DFT results

Formula & Symmetry & Case & Method & Remark & Result \\
\hline
(111) surface of silicon with every outermost atom terminated by a single hydrogen atom & - & etch step (*Si)GeF3 + HF(g) → *SiH + GeF4(g) (HF breaking the last Ge-Si back bond), in-plane cell area of 1.15 nm² & rev-vdW-DF2//r2SCAN+rVV10 & not checked against measurements & reactant adsorption energy (negative if bound) -0.32 eV; energy of reaction for infinitely separated reactants and products 0.49 eV; ΔE (separated reactants → adsorbed products) 0.30 eV; desorption energy E_des of the volatile product 0.19 eV \\
amorphous InGaZnO4 of low density (4.75 g/cm³) & - & O atom (bonded to 1 In and 2 Ga; 3.49 Å from the defect) at interstitial H (charge +1; as a hydroxyl; nearest metals Ga at 2.6 Å, In at 2.8 Å, Ga at 2.9 Å, Zn at 3.0 Å and Zn at 3.4 Å) & r2SCAN & not checked against measurements; a learned potential made the glass; without the cell's charged background, about 0.2 eV higher per unit of positive charge; with the core hole its sign may differ & O 1s binding energy shift in the initial-state approximation, relative to the O mean in the pristine film 0.18 eV; initial-state O 1s core-level binding energy shift relative to the same atom in the defect-free structure 0.48 eV \\
reaction 3 [AlCl3]2(g) + 1/2 [ScI3]2(g) + 6 H2(g) → Al3Sc(s) + 3 AlCl2I(g) + 12 HCl(g) & - & - & ωB97M(2) with measured sublimation enthalpies and rev-vdW-DF2's formation energy of the solid & the same calculation in ωB97M-V missed its lab check & ΔH_rxn(298 K) 16.59 eV \\
isolated neutral Re–Pt atom pair & - & lowest electronic state obtained, classical binary collision, repulsive part of the potential only, energy in the centre-of-mass frame & scalar-relativistic MP2 & not checked against measurements & momentum-transfer cross section at 100 eV 5.31 Å²; momentum-transfer cross section at 300 eV 3.65 Å² \\
indium zinc oxide (amorphous, 1 In per 1 Zn) & - & Zn atom (bonded to 4 O; 3.43 Å from the defect) at an O vacancy holding one H (charge +1; as H on metal; the missing O was bonded to 4 In; nearest metals In at 2.1 Å, In at 2.1 Å, In at 2.4 Å, In at 2.5 Å and In at 3.6 Å) & r2SCAN & not checked against measurements; a learned potential made the glass; without the cell's charged background, about 0.2 eV higher per unit of positive charge; with the core hole its sign may differ & Zn 1s binding energy shift in the initial-state approximation, relative to the Zn mean in the pristine film -0.11 eV; initial-state Zn 1s core-level binding energy shift relative to the same atom in the defect-free structure -0.02 eV \\
reaction Ru(acac)3* → Ru(CH3C(O)CHC(CH2)O)(acac)2* + H* on Ru(0001) precovered with 0.6 acac per nm² & - & 1.59 nm² cell, acac: acetylacetonate & optB88-vdW//rev-vdW-DF2 & the same calculation in rev-vdW-DF2 missed its lab check on clean surfaces' barriers; any barrier to entering the layer is left out & transition-state energy relative to the gas-phase reactant -2.97 eV \\
amorphous In-Ga-Zn oxide (In:Ga:Zn = 10:1:1) & - & O atom (bonded to 4 In; 3.56 Å from the defect) at an O vacancy holding one H (charge +1; as H on metal; the missing O was bonded to 4 In; nearest metals In at 2.2 Å, In at 2.2 Å, In at 2.5 Å, In at 3.1 Å and Zn at 3.4 Å) & HSE06 on r2SCAN geometries & such values missed their lab check; a learned potential made the glass; the sign means little, as η is near 1 & ¹⁷O NMR quadrupolar coupling parameter C_Q 2.26 MHz \\
trigonal La2PBr2 & #164 & relaxed using the r2SCAN functional & HSE06 & without dispersion, so weakly bound layers or chains may lie too far apart & Sharvin conductance per unit area through the (0001) plane 0.0250 ×10¹⁵ S/m²; Sharvin conductance per unit area through the (10-10) plane 0.276 ×10¹⁵ S/m²; Sharvin conductance per unit area through the (11-20) plane 0.277 ×10¹⁵ S/m²; Sharvin conductance per unit area through the (10-11) plane 0.260 ×10¹⁵ S/m² \\